First-principles data

Calculations on Zn2Cd2SSeTe2 (Pmm2, No. 25) with DFT-PBE yield an average distance from Zn to its 4 nearest neighbors of 2.575 Å.
Calculations on Mg5ZnS2Se3Te (Pm, No. 6) with DFT-r2SCAN yield an average distance from Zn to its 4 nearest neighbors of 2.447 Å and an average distance from Mg to its 4 nearest neighbors of 2.573 Å.
Calculations on magnesium zinc cadmium sulfide (Mg3ZnCd4S8) (Pm, No. 6) with DFT (LDA) yield an average distance from Zn to its 4 nearest neighbors of 2.344 Å and an average distance from Cd to its 4 nearest neighbors of 2.486 Å.
With DFT-PBE, we obtain for Cd3Mg4ZnS5Se3 (Cm, No. 8) an average distance from Zn to its 4 nearest neighbors of 2.458 Å and an average distance from Mg to its 4 nearest neighbors of 2.515 Å.
With DFT (LDA), we obtain for Mg2Zn3CdO6 (Cm) an average distance from Zn to its 4 nearest neighbors of 1.955 Å and an average distance from Cd to its 4 nearest neighbors of 2.154 Å.
With DFT-PBEsol, we obtain for magnesium cadmium zinc oxide (Mg3CdZn2O6) (Cm, No. 8) an average distance from Zn to its 4 nearest neighbors of 1.995 Å.
With PBE+D3(BJ), we obtain for MgZn2Si3N6 (Cm, No. 8) an average distance from Zn to its 4 nearest neighbors of 1.988 Å and an average distance from Mg to its 4 nearest neighbors of 1.986 Å.
With DFT-PBE, we obtain for cadmium manganese zinc oxide (Cd3Mn2ZnO6) (Cm, No. 8) an average distance from Zn to its 4 nearest neighbors of 2.047 Å and an average distance from Mn to its 4 nearest neighbors of 2.044 Å.
Calculations on Zn2Cd2S3Se (Cm, No. 8) with DFT-PBEsol yield an average distance from Zn to its 4 nearest neighbors of 2.371 Å and an average distance from Cd to its 4 nearest neighbors of 2.542 Å.